Computed values

- CuCoTe₄ (space group C2/m): r²SCAN interband ε2 (0.5 eV) 34, interband ε2 (0.75 eV) 40, interband ε2 (1 eV) 45, interband ε2 (1.25 eV) 48, interband ε2 (1.5 eV) 32, interband ε2 (2 eV) 22
- BaMg3Si2 (space group C2/m): r²SCAN mean Bader charge (Ba) 1.20 e, mean Bader charge (Mg) 1.44 e, mean Bader charge (Si) -2.75 e
- Rh4CuZn3 (space group I4/mmm): r²SCAN width of hyperbolic range 0.00 eV, mean interband ε2 from 800 to 2500 nm 29
- ScSi₂ (scandium disilicide) (space group Cmcm): r²SCAN field gradient Vzz (Sc) -0.49 ×10²¹ V/m², field gradient's asymmetry (Sc) 0.07, quadrupole coupling size (Sc) 2.58 MHz, highest NQR line (Sc) 0.553 MHz